Calculated properties

Compound & System & Functional & Remark & Result \\
\hline
defect complex of C_O and F near the interface of amorphous HfO₂ on amorphous InGaZnO₄ & distance from interface 1 into the amorphous InGaZnO₄: 0.9 Å & HSE & one site in one model; one charge is only metastable; the glass itself may hold the carrier; includes a wider rearrangement of the stack; an unsure charge correction; this method missed its lab check & E(+5/+3) − EV, with EV of amorphous InGaZnO₄ 3.19 eV; E(+3/+1) − EV, with EV of amorphous InGaZnO₄ 3.54 eV \\
interstitial Zn near the interface of amorphous SiO₂ on amorphous InGaZnO₄ (model 2) & host a-SiO₂, depth from interface 1: 0.7 Å, bonded neighbors: 4 O at q = +2, 4 O at q = 0 & HISS & one site in one model; includes a wider rearrangement of the stack; the same calculation in HSE06 missed its lab check & E(+2/0) − EV, with EV of amorphous InGaZnO₄ 3.28 eV \\
O interstitial near the amorphous Al₂O₃/amorphous InGaZnO₄ interface & a-Al₂O₃, 2.3 Å from interface 1, neighbours 1 Al + 1 In + 1 O at q = +1, 2 Al + 1 In at q = -2 & TASK & one site in one model; a metastable level in HSE06; the glass itself may hold the carrier; includes a wider rearrangement of the stack; the defect moves or rebonds away from this site; not converged with the cell's size; its depth differs with its charge; the same calculation in HSE06 missed its lab check & E(-1/-2) − EV, with EV of amorphous InGaZnO₄ 0.70 eV \\